β-silicon nitride, under uniaxial strain of +1% in the [0001] direction / HSE / theoretical smallest direct gap 5.851 eV; vs expt.: unstrained Si3N4 (c (cubic), Fd-3m): band gap 4.8 eV
L10 MnPd (space group #123) / AM05 (remark: not the ground state) / net magnetic moment 2.20 μB/atom
tetragonal Sr$_2$ZrTiO$_6$ (space group #99) / GGA-PBEsol / formation energy -3.27 eV/atom
monoclinic Y$_3$In$_2$Al$_2$GaN$_8$ (space group #8), under uniaxial strain of -1.2% in the [100] direction / r²SCAN / volume 12.0 Å³/atom
Ga$_2$SeS, 2D sheet / LDA (remark: doubtful) / ionization energy 6.34 eV
B19 TiPt (space group Pmma) / LAK / density of states within about 0.2 eV of the Fermi level 0.828 states/eV per atom / mean Fermi velocity 3.657 10⁵ m/s
hexagonal close-packed ruthenium, at a pressure of 8 GPa / WC (remark: without LO-TO splitting) / highest zone-center phonon frequency 282 cm-1
orthorhombic VTa$_2$NbO$_8$ (space group #35), +1% (001) biaxial strain / LDA / density of states within about 0.4 eV of the Fermi level 0.445 states/eV per atom / spin polarisation near the Fermi level 23.07 % / largest spin moment on one atom 1.919 μB
ZrReS4 (space group P-6m2) / GGA-PBE (remark: doubtful: it includes the strain energy of another functional's geometry) / formation energy -0.84 eV/atom
monoclinic Sc$_3$Ga$_2$AlN$_6$ (space group #8) / r²SCAN / hole mass (harmonic mean over directions) 0.852 m_e
trigonal Sn$_4$S$_5$Se$_3$ (space group #156) / PET-OMat-S+D3(BJ) (machine-learned potential) / elastic constant C44 8.70 GPa / Poisson's ratio (Hill average) 0.257
tetragonal TiMoAl$_6$ (space group #123), under uniaxial strain of -1% in the [001] direction / LDA / density of states at the Fermi level 0.365 states/eV per atom / uniaxial stress, positive in tension -2.726 GPa